Computed values

RPBE on r2SCAN geometries run on ZrC (Fm-3m), vacancy-mediated silver diffusion, on the Zr sublattice, in a pair with one Zr vacancy (remark: not checked against measurements; a lower resting form isn't counted) finished: solute-vacancy binding energy (positive if they attract) = 3.13 eV
HSE06-D3(BJ)//r2SCAN+rVV10 run on amorphous SiO₂ with 4.1 OH/nm², reaction O-H* + SiMe2(NMe2)2 → O-SiMe2(NMe2)* + HNMe2 (first ligand exchange), A = 1.45 nm² per surface cell (remark: r2SCAN+rVV10 missed its lab check on barriers; a higher saddle may lie on the way; one patch of a glass that a learned potential made; other bonds change too; the saddle covers only a later part of the step; the saddle covers only part of the step) finished: reverse barrier (from the adsorbed products) = 1.06 eV
LAK ΔSCF on r2SCAN geometries run on a-In₂O₃, In atom (with a share of the trapped electrons; neighbours O at 2.07, 2.07, 2.23 and 2.47 Å; nearest metal In at 2.84 Å; 1.63 Å from the defect) at an O vacancy with one H 2.1 Å away (charge -1; as H on metal; the missing O was bonded to 3 In; the metals nearest to the vacant site are In at 1.6 Å, In at 1.8 Å, In at 2.1 Å, In at 3.6 Å and In at 3.8 Å) (remark: not checked against measurements; a learned potential made the glass; it may ionize in a larger cell; metals trap two of the electrons, and in HSE06 such forms are almost never as stable as charge +1; without the cell's charged background, about 0.2 eV higher per unit of positive charge) finished: core-level In 3d binding-energy shift (relative to its element's mean in the defect-free film) = -0.48 eV
r2SCAN on HSE06 geometries run on diamond cubic Si (Fd-3m), Au on Si's site next to Sb on Si's site, charge -1, spin 1/2, about Cs symmetry, nucleus: Si with 4 Si at 2.36 to 2.37 Å, 3.8 Å from the atom with the most spin, mean of 2 alike finished: net spin on the atom (in its Voronoi cell) = 0.039 electrons
DFT (PBEsol) run on adsorbate-free Ru(0001), band of the C-H stretch of CH bonded to two C and Co (5 modes per cell) at the reacting site after the step CoCp(CO)2 → Co(C5H5)(CO)* + CO*, in-plane cell area of 1.0 nm² (remark: such values missed their lab check in r2SCAN+rVV10; the product may have lower forms) finished: harmonic wavenumber (intensity-weighted mean) = 3151 cm-1
optB88-vdW//rev-vdW-DF2 run on CH3 adsorbed on Ni-terminated δ-Ni2Si(100) (axes b < a < c) precovered with 22.9 Ni per nm², in-plane cell area 1.05 nm² (remark: the same calculation in rev-vdW-DF2 missed its lab check on clean surfaces) finished: adsorption energy (negative if bound) = -2.34 eV, change in adsorption energy from the clean surface (positive if weaker) = -0.23 eV
DFT (r2SCAN) run on CoSi2 (Fm-3m), fluorite-type structure, under a constant hydrostatic tension of 2 GPa, in shear on (001) along [110], other stresses relaxed, stress and strain counted from the hydrostatic state finished: lowest phonon frequency (over a small supercell's wavevectors without the translations, negative if imaginary, at 10.5% shear strain) = 0.94 THz
rev-vdW-DF2 run on transition state for inward diffusion of P at NiSi(111) with mixed Ni/Si termination, b < a < c, P coverage 1.3 nm⁻², between the lowest-energy site at depth ≤ 2.15 Å and that at 2.15–4.3 Å (remark: the saddle leads to a state with a displaced host atom) finished: height of P above the clean surface's top atoms = -3.87 Å, distance from P to the nearest Ni = 2.21 Å
r2SCAN ΔSCF on r2SCAN+rVV10 geometries run on adsorbate-free hexagonal La₂O₃(0001), O atom (bonded to C; O-C 1.14 Å) of intact adsorbed Mo(CO)6, θ = 0.83 nm⁻² (remark: not checked against measurements; a bond of the surface opens; a little less sure, as it converged slowly) finished: core-level O 1s binding-energy shift (relative to O bonded to C in gaseous hexacarbonylmolybdenum) = -1.71 eV, final-state (screening) part of the O 1s shift (relative to O bonded to C in gaseous hexacarbonylmolybdenum) = -0.93 eV
r2SCAN+rVV10 run on isolated slab with 6 metal-atom layers built from bulk ferroelectric Pca21 HfO₂ in the (100) orientation, calcium substituted for hafnium in the second cation layer, 1 Ca and 1 oxygen vacancy per 51 Å² (1×2) cell, bare surfaces, polar axis along c (remark: not checked against measurements; includes a move of the O vacancy to the surface) finished: mean effective coordination number of Ca = 6.4, mean bond length of Ca = 2.334 Å, mean Bader charge of Ca = 1.58 e, shortest distance from Ca to O vacancy = 3.77 Å, mean change in the bond vectors far from the dopants = 0.03 Å
BEEF-vdW on rev-vdW-DF2 geometries run on bare Ir(111) substrate, ordered monolayer of the alcohol C8H18O (R-OH → RO* + ½ H2, R = octyl), 3.93 molecules/nm², 1 per cell (remark: not checked against measurements) finished: work function of the uncoated surface = 5.71 eV
harmonic transition-state theory on r2SCAN+rVV10//rev-vdW-DF2 run on the reaction cyclo[CH2CH2CH2CHCH]* → cyclo[CH2CH2CHCHCH]* + H* on Mo/N-terminated β-Mo2N(001) (remark: the same calculation in rev-vdW-DF2 missed its lab check on barriers) finished: log10 of the forward rate constant in s⁻¹ (200 °C) = 10.3, log10 of the forward rate constant in s⁻¹ (300 °C) = 10.7, log10 of the forward rate constant in s⁻¹ (400 °C) = 11.0, log10 of the backward rate constant in s⁻¹ (300 °C, per site at unit coverages) = 5.8, log10 of the reaction probability per collision from the gas (300 °C) = 0.0
DFT (PBEsol) run on F at the fcc Al Σ5 (310)[001] symmetric tilt GB, one segregated atom for every 1.01 nm² of boundary (remark: the same calculation in r2SCAN missed its lab check) finished: segregation energy from its most stable form, off the lattice sites beside an empty Al site, in bulk Al (negative if bound) (most stable site) = -0.55 eV
r2SCAN+rVV10 on rescaled rev-vdW-DF2 geometries run on one Pd atom replacing one Si atom 3.0 Å under the Si-terminated (111) face of NiSi₂ (remark: the same calculation in rev-vdW-DF2 missed its lab check on pure metals) finished: substitution energy (Pd taken from solid Pd, Si returned to solid Si) = -0.28 eV, segregation energy (from the like site 4.6 Å deep, negative if this site is favored) = 0.15 eV
BEEF-vdW on rev-vdW-DF2 geometries run on uncoated rutile-phase TiO₂(110), ordered monolayer of the carboxylic acid C13H26O2 (R-COOH → RCOO* + H*, R = dodecyl, H* on a surface anion), 5.23 molecules/nm², 2 per cell (remark: this kind of calculation missed its lab check; sensitive to the slab's thickness; such changes were mostly too negative; not every molecule is bonded to the surface; protons moved, so the layer isn't quite the equation's product) finished: change in work function on coating (the step in the vacuum level, with no band bending) = -1.90 eV
rev-vdW-DF2 run on Ni(CO) adsorbed on Al-terminated Ni2Al3(10-11) (remark: this method missed its lab check) finished: formation energy (against Ni(s), CH4(g), H2O(g) and H2(g)) = 0.78 eV
DFT (r2SCAN) run on ZrN (Fm-3m), [100] tensile test under a steady hydrostatic tensile preload of 2 GPa, otherwise free to deform, stress and strain zeroed after preloading (remark: past the first instability in r2SCAN) finished: transverse strain (along [010], at 10% tensile strain) = -1.4 %, transverse strain (along [010], at 12.5% tensile strain) = -1.8 %, transverse strain (along [010], at 15% tensile strain) = -2.1 %
PBE0-D3(BJ)/SMD//B3LYP-D4 run on cleavage by HF₂⁻ with NH₄⁺ of the Si–N bond of Si(OSiH₃)(NH₂)₂–NHSiH₃, a silicon oxynitride cluster, in aqueous medium, extra explicit H2O: 3, etchant: 1 mol/L, preassociated, mechanism: associative (remark: this method missed its lab check; probably overstates the barrier, as another protonated group would leave first; another path, with a much lower barrier, may be taken instead; ωB97M-V's Si-N barriers are far below those from measured etch rates) finished: Gibbs energy barrier at 25 °C (largest rise from the reactants or any minimum reached first) = 57.8 kJ/mol, log10 of the Eyring rate per bond in s⁻¹ (25 °C, 1 mol/L of preassociated etchant) = 2.7
DFT (r2SCAN) run on Hf (P6₃/mmc), Feᵢ defect (remark: not checked against measurements) finished: solution energy (against bulk Fe) = 2.09 eV
BEEF-vdW on rev-vdW-DF2 geometries run on bare tetragonal SrTiO3(001), TiO2-ended, ordered monolayer of the carboxylic acid C7H6O2 (R-COOH → RCOO* + H*, R = phenyl, H* on a surface anion), 4.95 molecules per nm², 3 per cell (remark: not checked against measurements) finished: reaction energy per molecule (from the uncoated surface and the gas, negative if favourable) = -1.60 eV
PBEsol on HSE06 geometries run on zircon-type HfSiO₄, Ti_Hf–La_Hf pair, charge +1, spin 1, about C1 symmetry, nucleus: Ti with 7 O at 1.91 to 2.10 Å, part of the defect, 3.03 Å from the atom with the most spin (remark: transition-metal guests' couplings missed their lab check) finished: isotropic ⁴⁷Ti hyperfine coupling a = -0.02 MHz, axial ⁴⁷Ti hyperfine coupling b (A∥ = a + 2b) = 0.04 MHz
PBEsol (partly with r2SCAN force constants) + T-matrix and Boltzmann transport run on ZnInGaO4 (R3m), K on In's site, ordered model, charge -2, no free-carrier scattering, 1e20 defects/cm³, averaged over directions (remark: the same calculation in r2SCAN missed its lab check on dopants that give free carriers; the defect's scattering is probably a little low; the real, disordered material conducts heat much less well) finished: lattice thermal conductivity at 300 K (with only the defect's force-constant change) = 18.5 W/(m K)
hybrid DFT (HSE06) run on zinc-blende Si₀.₅Ge₀.₅, Mnᵢ defect, chemically ordered alloy, net charge +1, total spin 2, point group approx. C3v finished: net spin on all the Ge atoms = 0.06 electrons, net spin on all the Mn atoms = 3.81 electrons, net spin on all the Si atoms = 0.14 electrons
LAK on r2SCAN geometries run on amorphous In-Ga-Zn-O (In:Ga:Zn = 2:3:1), O atom (bonded to 3 In and 1 Zn; 2.88 Å from the defect) at interstitial H (charge -1; as H on metal; nearest metals Ga at 1.9 Å, In at 1.9 Å, Ga at 3.0 Å, Ga at 3.2 Å and Ga at 3.3 Å) (remark: such values missed their lab check; a learned potential made the glass; usually not the lowest form at this charge) finished: quadrupole coupling C_Q of ¹⁷O = -3.03 MHz
r2SCAN+rVV10 run on Sc₂O₃ (amorphous), reaction Sc-O + HF → Sc-F + H-O of one molecule with one Sc-O bond, reacting bond 2.11 Å, picked for a low product, attacked Sc CN(O) = 6, leaving O CN(Sc) = 4, angles to the bond 101°/104°/113° (remark: a learned potential made the glass; other bonds change too; the molecule falls apart with no barrier; the attacked bond doesn't fully break) finished: zero-point correction to the reaction energy (from the free gas and the empty glass) = 0.07 eV
DFT (PBEsol) run on β-phase Si₃N₄ (0001) surface with areal densities of 6.0 NH₂/nm² and 6.0 NH/nm², band of the N-H stretch of NH bonded to Hf and Si (one mode per cell) at the reacting site after the step N-H* + N-Hf(NH2)3* → (N)2Hf(NH2)2* + NH3 (earlier: HfCl4 binds at N-H and loses Cl as HCl, then NH3 replaces the grafted group's Cl with NH2, releasing HCl (three times)), in-plane cell area of 1.5 nm² (remark: such values missed their lab check in r2SCAN+rVV10; the product may have lower forms) finished: harmonic wavenumber = 3374 cm-1
RPBE run on Co substituting for Ti at the coincidence interface of C54 TiSi2(001) with Ta-terminated WC-type TaN(0001), one solute atom per 1.38 nm², matched at 7:19 surface cells, rotated by 4.2°, TaN strained by -1.2% and -1.8%, with a the shortest axis and c the longest (remark: the same calculation in r2SCAN missed its lab check; an idealized interface, with no sites tried inside the TaN; may depend strongly on the coverage; the fracture surfaces are metastable; the conductor would break within itself first) finished: Rice-Wang change in the work of separation per solute atom (negative if embrittling) (solute on the TiSi2 fracture surface) = -0.34 eV
RPBE at r2SCAN's lattice run on AlAs, Si_Al–C_As pair, charge 0, C3v symmetry, local vibrational mode: the highest of 5 found about its light atoms, mainly a stretch of Si-C (remark: further local modes may be missing) finished: harmonic wavenumber (64-site cell, one k-point) = 641 cm-1
r2SCAN molecular dynamics run on amorphous HfO₂ with 6.7 OH per nm², then with OH replaced by Cl at 3.3 per nm², recoil ejection of Hf from the surface, 0 K, 1.19 nm² cell, Hf kicked outward along the normal, 5 Hf-O and 2 Hf-Cl bonds to the surface, 3.39 Å below the topmost atom (remark: not checked against measurements; may be off, as the trajectory didn't conserve energy well; may be lower, as a weaker kick's trajectory was cut short; it passes close to another atom; a learned potential made the glass) finished: threshold recoil energy (at which the Hf leaves as HfCl2(OH)2) = 15.2 eV
DFT (r2SCAN) run on amorphous In-Zn-O with In:Zn = 5:1, In atom (with a share of the trapped electrons; neighbours O at 2.13, 2.18, 2.29 and 2.38 Å; nearest metal In at 2.83 Å; 3.25 Å from the defect) at interstitial H (charge -1; as a hydroxyl; nearest metals In at 2.4 Å, Zn at 2.5 Å, In at 2.7 Å, In at 2.9 Å and In at 2.9 Å) (remark: not checked against measurements; a learned potential made the glass; it may ionize in a larger cell; metals trap two of the electrons, and in HSE06 such forms are almost never as stable as charge +1; without the cell's charged background, about 0.2 eV higher per unit of positive charge; with the core hole its sign may differ) finished: initial-state In 1s binding-energy shift (relative to its element's mean in the defect-free film) = 0.47 eV, initial-state In 1s binding-energy shift (relative to the same atom without the defect) = 0.22 eV
RPBE//rev-vdW-DF2 run on the reaction SiF4* → SiF3* + F* on Si-terminated PtSi(011) (axes b < a < c) precovered with 10.1 Si per nm², 1.58 nm² cell (remark: not checked against measurements) finished: reaction energy (each species adsorbed separately) = -0.64 eV
r2SCAN+rVV10 run on Ge dangling-bond centre with two Ge and one Si neighbours near the interface of SiO₂ and relaxed Si₀.₂₅Ge₀.₇₅(001), 0.5 Å into the Si0.25Ge0.75 from interface 2, total charge 0, reaction: Ge• + HCl → Ge-Cl + H (remark: one path at one site in one model; a route with other bond changes is lower; not checked against measurements) finished: energy of the transition state relative to the neutral dangling bond alone and HCl in the gas = 0.86 eV